{"formula": "K₄UTeO₈", "sg": "No. 65", "case": "spin-unpolarized", "xc": "r2SCAN+rVV10", "mean atomic volume [Å^3/atom]": 16.1}
{"formula": "calcium tantalum oxynitride", "sg": "No. 26", "xc": "r2SCAN+rVV10", "E_f [eV/atom]": -2.73}
{"formula": "CoPd₃Si₈ (100)", "sg": "No. 221", "case": "spin-unpolarized", "xc": "DFT-r2SCAN", "E_surf [J m⁻²]": 1.02}
{"formula": "NaLa20Ag3S32", "sg": "I-4", "case": "(110) surface", "xc": "DFT-r2SCAN", "E_surf [J m⁻²]": 0.62}
{"formula": "GdPt (001)", "sg": "No. 62", "xc": "r2SCAN+rVV10", "electron work function [eV]": 3.17}
{"formula": "La3ZnAlS7", "sg": "P63", "xc": "DFT-HSE06", "calculated band gap Eg [eV]": 3.31}
{"formula": "AgPbBr₃ (010)", "sg": "No. 63", "xc": "r2SCAN+rVV10", "E_surf [J m⁻²]": 0.31}
{"formula": "SrP2", "sg": "P21/c", "xc": "DFT-r2SCAN", "E_f [eV/atom]": -0.95}